Simulation summary

With r2SCAN+D3(BJ), we obtain for substitutional Mo on the W site (Mo(W)) (next to 2 S and 4 Se) in TaW₃S₅Se₃ in Pm (1 in 6) a DOS within ~0.4 eV of EF of 0.217 states/eV per atom.
With LDA, we obtain for the Ca-Ag-Zn-Al compound Ca₂Ag₄ZnAl₃ in P4̄m2 a DOS within ~0.4 eV of EF of 0.476 states/eV per atom.
With GGA-PBEsol, we obtain for substitutional Mn on the Nb site (Mn(Nb)) in Nb₂Pd₉Sb (niobium palladium antimonide) in P4/mmm (1 in 4) a DOS within ~0.4 eV of EF of 0.506 states/eV per atom, a spin polarisation near the Fermi level of 0.86 %, a total magnetization of the cell of 4.732 Bohr magnetons and a maximum atom-resolved spin moment of 4.120 Bohr magnetons.
With r2SCAN-L, we obtain for substitutional Nb on the Ta site (Nb(Ta)) in Sr₂TaRuO₆ (strontium tantalum ruthenium oxide) in Fm3̄m (1 in 4) a DOS within ~0.4 eV of EF of 0.320 states/eV per atom, a spin polarisation near the Fermi level of -63.48 %, a total magnetization of the cell of 3.999 Bohr magnetons and a maximum atom-resolved spin moment of 0.786 Bohr magnetons.
With HSE12s, we obtain for InGa₅N₄As₂ in Cm a DOS within ~0.4 eV of EF of 0.031 states/eV per atom.
With HSE06, we obtain for neutral antisite Te on the Sc sublattice (Te(Sc)) (site 1 of 3) in Sc₅AsTe₅ in C2/m (33-atom cell) a DOS within ~0.4 eV of EF of 0.250 states/eV per atom.
With HSE06, we obtain for a neutral missing vanadium atom (Va(V)) (site 1 of 2) in Ta₂WV₃C₆ (tantalum tungsten vanadium carbide) in C2/m (24-atom cell) a DOS within ~0.4 eV of EF of 0.341 states/eV per atom.
With LDA, we obtain for the Sc-Ir-Ni compound Sc₂IrNi₃ in R3̄m a DOS within ~0.4 eV of EF of 0.890 states/eV per atom.
Calculations on substitutional Se on the S site (Se(S)) in La₈P₃NS₃ in R3̄m (1 in 6) with r2SCAN+SOC yield a DOS within ~0.4 eV of EF of 0.603 states/eV per atom.
With HISS, we obtain for neutral antisite Ru on the Ir sublattice (Ru(Ir)) in W-Mo-Ru-Ir compound W₃Mo₃RuIr in R3 (32-atom cell) a DOS within ~0.4 eV of EF of 0.695 states/eV per atom.
Calculations on Ti2As in Pnma with GGA-PBEsol yield a DOS within ~0.4 eV of EF of 0.832 states/eV per atom.
With v2-sregTM, we obtain for substitutional Ag on the Mn site (Ag(Mn)) in CsCl-type MnPd (12.5% Ag) (remark: not the ground state) a DOS within ~0.4 eV of EF of 0.470 states/eV per atom, a spin polarisation near the Fermi level of -35.24 %, a total magnetization of the cell of 31.27 Bohr magnetons and a maximum atom-resolved spin moment of 4.020 Bohr magnetons.
Calculations on substitutional Sc on the Cr site (Sc(Cr)) (12-fold site) in Cr₂₃C₆ (chromium carbide) in Fm3̄m (1 in 23) with MS-B86bl yield a DOS within ~0.4 eV of EF of 0.792 states/eV per atom.
With HISS, we obtain for the Zr-Mn-Au compound Zr₃Mn₂Au in P4/mmm a DOS within ~0.4 eV of EF of 0.403 states/eV per atom.
With r²SCAN, we obtain for substitutional vanadium on the Pt site in fluorite-type platinum dialuminide in Fm3̄m (1 in 8) a DOS within ~0.4 eV of EF of 0.402 states/eV per atom, a spin polarisation near the Fermi level of -4.37 %, a total magnetization of the cell of 4.402 Bohr magnetons and a maximum atom-resolved spin moment of 3.019 Bohr magnetons.
With WC, we obtain for substitutional Lu on the Sc site (Lu(Sc)) in Sc-Ti compound ScTi₃ in P6₃/mmc (1 in 6) a DOS within ~0.4 eV of EF of 1.305 states/eV per atom.
With r2SCAN+D3(BJ)-ATM, we obtain for Nb₄V₂CN₅ in P3m1 a DOS within ~0.4 eV of EF of 0.325 states/eV per atom.
With GGA-PBEsol, we obtain for Ti5MoC4Si2 in P3m1 a DOS within ~0.4 eV of EF of 0.315 states/eV per atom.
Calculations on substitutional Zn on the Pt site (Zn(Pt)) (next to 2 Pt, 4 Si, 4 Ti and 2 Zr) in ZrTiPt₂Si₂ (zirconium titanium platinum silicide) in Pmc2₁ (1 in 8) with GGA-PBEsol yield a DOS within ~0.4 eV of EF of 0.443 states/eV per atom.
Calculations on Si₂CSn in Ama2 with r2SCAN-L yield a DOS within ~0.4 eV of EF of 0.322 states/eV per atom.
Calculations on LaIrAl2 in R3m with HSE06 yield a DOS within ~0.4 eV of EF of 0.580 states/eV per atom.
Calculations on C substituting for P in Ca5SbP2 in Fmmm (1 in 8) with r²SCAN yield a DOS within ~0.4 eV of EF of 0.268 states/eV per atom.
With r2SCAN+D3(BJ), we obtain for TaWS₂Te₂ in P6̄m2 a DOS within ~0.4 eV of EF of 0.630 states/eV per atom.
With MS0, we obtain for a neutral missing Ti atom (v(Ti)) in TiAlN (titanium aluminum nitride) in I4̄m2 (30-atom cell) (remark: doubtful: the average over energy may be far from the value at the Fermi level itself, and can even change the other way) a DOS within ~0.4 eV of EF of 0.454 states/eV per atom.